{"compound": "vacant O site with H and F introduced, near the interface of amorphous SiO2 on amorphous InGaZnO4", "system": "1.3 angstroms inside the InGaZnO4 (amorphous) from interface 1", "method": "HSE06", "remark": "one site in one model; shallow levels aren't counted", "most stable charge state over the full EF range of the a-InGaZnO4 bandgap [e]": 2}